DFT results

Q: What does DFT (r2SCAN) give for Ti at the Σ5 (210)[001] symmetric tilt grain boundary in fcc Ir (substituting on the most open Ir site, one solute atom per 0.83 nm²) (remark: this method missed its lab check)?
A: The impurity segregation energy with respect to the substitutional position in bulk Ir (negative = attractive) is 0.12 eV.

Task: estimate the DFT (r2SCAN) result for Th at the coincidence interface of Ir(111) with Ta-terminated WC-type TaN(0001) (one solute atom per 1.02 nm², matched at 16:13 surface cells, rotated by 13.9°, TaN strained by 2.7% and 2.7%) (remark: not checked against measurements; an idealized interface, with no sites tried inside the TaN).
Answer: E_seg at the most favorable segregation site, relative to a substitutional site in bulk Ir (negative if bound) -0.65 eV

Task: estimate the DFT (r2SCAN) result for Th at the Ir(111)/TiN(111) coincidence interface with N-terminated TiN (area per solute 1.02 nm², supercell with 16:13 surface cells, rotation angle 13.9°, in-plane strains in TiN of 0.8% and 0.8%) (remark: not checked against measurements; an idealized interface, with no sites tried inside the TiN).
Answer: E_seg at the most favorable segregation site, relative to a substitutional site in bulk Ir (negative if bound) -5.36 eV

Q: What does DFT-PBEsol give for Cu at the coincidence interface of Ir(111) with β-Si3N4(0001) (one solute atom per 1.60 nm², matched at 25:3 surface cells, rotated by 30°, Si3N4 strained by 3.2% and 3.2%) (remark: not checked against measurements; an idealized interface, with no sites tried inside the Si3N4)?
A: The E_seg at the most favorable segregation site, relative to a substitutional site in bulk Ir (negative if bound) is -0.82 eV.